DFT results

Q: What does r²SCAN on HSE06 geometries give for Fe on Al's site in α-Al2O3 [R-3c] (charge -2, spin 3/2, about C3 symmetry, nucleus: O with 4 Al at 1.85 to 1.97 Å, 3.23 Å from the atom with the most spin, mean of 3 alike)?
A: The nuclear quadrupole coupling constant of ¹⁷O is 2.22 MHz and the local spin population from Voronoi analysis is 0.003 electrons.

Task: estimate the r²SCAN result for Hf on Si's site in beta-Si3N4 [P63/m] (charge 0).
Answer: atoms-in-molecules (AIM) charge of one nitrogen atom 3.4 Å from the defect's center -2.31 e and atoms-in-molecules (AIM) charge of one nitrogen atom 4.6 Å from the defect's center -2.32 e

Task: estimate the rev-vdW-DF2 result for Al(dmap) adsorbed on Al-terminated θ-CuAl2(001) precovered with 2.7 dmap per nm² (1.83 nm² cell, dmap: 1-dimethylamino-2-propoxide) (remark: this method missed its lab check on clean surfaces; the surface itself rearranges; the search may have missed a lower arrangement of the layer).
Answer: ΔE_f (vs. Al(s), CH4(g), H2O(g), NH3(g), H2(g)) 4.39 eV

Q: What does PBEsol give for the Σ9 (221)[1-10] symmetric tilt grain boundary in bcc Fe (remark: the same calculation in r2SCAN missed its lab check; the boundary has opposed moments)?
A: The grain boundary formation energy is 1.937 J/m^2.

Task: estimate the r²SCAN result for cubic gallium monoarsenide [F-43m] (tensile loading in the [100] direction, uniaxial stress state).
Answer: Cauchy stress at 1% tensile strain 0.88 GPa, Cauchy stress at 2.5% tensile strain 2.25 GPa, Cauchy stress at 5% tensile strain 4.56 GPa, Cauchy stress at 7.5% tensile strain 6.96 GPa, Cauchy stress at 10% tensile strain 9.32 GPa and Cauchy stress at 12.5% tensile strain 11.6 GPa

Q: What does harmonic transition-state theory on optB88-vdW//rev-vdW-DF2 give for SiCl3N(CH3)2* → SiCl2N(CH3)2* + Cl* on the Si-terminated C54-TiSi2(111) surface (remark: the same calculation in rev-vdW-DF2 missed its lab check on barriers)?
A: The log10 of the forward rate constant in s⁻¹ at 200 °C is 3.3, the log10 of the forward rate constant in s⁻¹ at 300 °C is 4.9, the log10 of the forward rate constant in s⁻¹ at 400 °C is 6.0, the log10 of the reverse rate constant in s⁻¹ at 300 °C, per site at unit coverages is -0.7 and the log10 of the reaction probability per incident gas molecule at 300 °C is -6.2.

Q: What does B2GP-PLYP-D3(BJ)//ωB97X-D3(BJ) give for the reaction IrHF(g) → IrF(g) + H(g) (remark: not checked against measurements; includes a large, rough spin-orbit shift; a ground state's spin is unsure)?
A: The dissociation energy at 0 K is 2.82 eV.

Q: What does r²SCAN give for Ni_Al at the Σ5 (310)[001] STGB of CsCl-type NiAl (interface area per antisite atom A = 0.78 nm²) (remark: not checked against measurements; the host has moments that may be an artifact)?
A: The Rice-Wang Δ(2γ_int) per antisite atom, negative if embrittling, with the antisite atom at its most stable site on either fracture surface is 0.52 eV, the areal change in work of separation, antisite atom at its most stable site on either fracture surface is 0.11 J/m^2 and the free-surface segregation energy in NiAl, antisite at its most stable site on either fracture surface, referenced to a bulk substitutional site (negative if bound) is -0.09 eV.

Task: estimate the r²SCAN result for an O atom (bonded to 2 In, 1 Ga and 1 Zn; 2.40 Å from the defect) at an O vacancy (charge +2; the missing O was bonded to 2 In, 1 Ga and 1 Zn; nearest metals Ga at 2.2 Å, Zn at 2.4 Å, In at 2.4 Å, In at 3.0 Å and Zn at 3.4 Å) in amorphous InGaZnO4 (remark: such values missed their lab check; a learned potential made the glass).
Answer: ¹⁷O quadrupole coupling constant (C_Q) 4.48 MHz and EFG tensor asymmetry 0.74

Task: estimate the r²SCAN+rVV10//rev-vdW-DF2 result for CHC on Ru(0001) with 9.8 preadsorbed O atoms per nm² (slab area 1.02 × 10⁻¹⁴ cm² per cell) (remark: the same calculation in rev-vdW-DF2 missed its lab check on clean surfaces).
Answer: formation energy w.r.t. CH4(g) + H2(g) 3.30 eV and adsorption energy difference from the bare surface (positive if weaker) 1.31 eV

Q: What does r²SCAN+rVV10 give for a surface Cu atom (bonded to 9 Cu, and to C of the adsorbate; 0.1 Å above the adsorbate-free surface's top heavy atom; one of 3 alike) beside the adsorbed product of the step SiMe3* → SiMe2* + Me* (earlier: SiMe3(NMe2) dissociates at its bond to NMe2) on pristine copper (111) substrate (coverage = 1.14/nm2) (remark: the product may have lower forms)?
A: The Cu-Cu bond length (min) is 2.50 Å, the d_max(Cu–Cu) is 2.56 Å and the bond length between surface Cu and adsorbate C is 2.22 Å.

Q: What does r²SCAN ΔSCF on r²SCAN+rVV10 geometries give for a surface Mo atom (bonded to 10 Mo, and to Ta of the adsorbate; 0.1 Å above the adsorbate-free surface's top heavy atom) beside reacted Ta(NMe2)5 (split into C8H24N4Ta (on Mo) and C2H6N (on Mo)) on pristine molybdenum (110) substrate (coverage = 0.89/nm2) (remark: its lab check passed, but had no case like this; other products may be lower)?
A: The Mo 3d5/2 XPS peak position on a Fermi-referenced binding-energy scale calibrated with one measured line is 227.61 eV, the ΔE_B(Mo 3d5/2) relative to the substrate line is -0.29 eV, the Mo 3d5/2 XPS shift due to initial-state effects, measured from the substrate's own peak is -0.26 eV and the final-state component of the Mo 3d5/2 CLS (referenced to the substrate line) is -0.03 eV.